the transition state in the aqueous cleavage of the Ge-Te bond of GeH2(OH)-TeGeH3 (a cluster model of GeTe) by HBr, 3 further explicit waters, etchant at 1 mol/L, its parts already together, direct path with no adduct; at this point: Ge-Br forms and Ge-Te breaks | ωB97M-V/SMD//B3LYP-D4 (remark: the vibrations don't confirm a saddle) | Wiberg bond index (WBI) for the Ge-Te bond to the departing group: 0.26 | IAO net charge q(Ge) of the central atom: 0.87 e | IAO charge q(Te) of the leaving atom: -0.68 e | Wiberg bond order (WBO) of the forming germanium–bromine bond: 0.75
the first intermediate in the aqueous oxidation of the Ge-Te bond of GeH2(OH)-TeGeH3 (a cluster model of GeTe) by H2O2, 3 further explicit waters, etchant at 1 mol/L, multistep oxidation; at this point: with the bond whole after the oxidant has split | ωB97M-V/SMD//B3LYP-D4 | Wiberg bond index (WBI) for the Ge-Te bond to the departing group: 0.80 | IAO net charge q(Ge) of the central atom: 0.82 e | IAO charge q(Te) of the leaving atom: 0.85 e